Calculated properties

Q: What does a collision-limit estimate on CCSD(T)//PBE0-D3(BJ) give for the gas-phase reaction TeH(OMe) → TeH + OMe (remark: not checked against measurements; spin-orbit coupling is treated only roughly)?
A: The log10 of an upper bound on the high-pressure rate constant in s⁻¹ at 200 °C is -5.4, the log10 of an upper bound on the high-pressure rate constant in s⁻¹ at 300 °C is -1.5 and the log10 of an upper bound on the high-pressure rate constant in s⁻¹ at 400 °C is 1.2.

Q: What does a collision-limit estimate on PBE0-D3(BJ) give for the gas-phase reaction [Zn(NH2)2]2 → 2 Zn(NH2)2 (remark: not checked against measurements)?
A: The log10 of an upper bound on the high-pressure rate constant in s⁻¹ at 200 °C is 3.7, the log10 of an upper bound on the high-pressure rate constant in s⁻¹ at 300 °C is 6.4 and the log10 of an upper bound on the high-pressure rate constant in s⁻¹ at 400 °C is 8.2.